DFT results

We ran BSE on r2SCAN on OF2 (Aea2) and found that its linear dichroism at the O 1s absorption edge is 17.79 Mb and its BSE core-exciton binding energy of the first O K-edge peak is 9.7 eV.
When (NO2)B2F7 (C2) is calculated with BSE on r2SCAN, the linear dichroism at the O 1s absorption edge is 11.78 Mb and the BSE core-exciton binding energy of the first O K-edge peak is 8.9 eV.
When monoclinic Na$_{2}$WOF$_{6}$ (No. 8) is calculated with BSE on r2SCAN, the linear dichroism at the O 1s absorption edge is 7.81 Mb and the BSE core-exciton binding energy of the first O K-edge peak is 5.5 eV.
We ran BSE on r2SCAN on monoclinic (S$_{12}$)(CO$_{2}$) (No. 12) and found that its linear dichroism at the O 1s absorption edge is 9.31 Mb and its BSE core-exciton binding energy of the first O K-edge peak is 2.8 eV.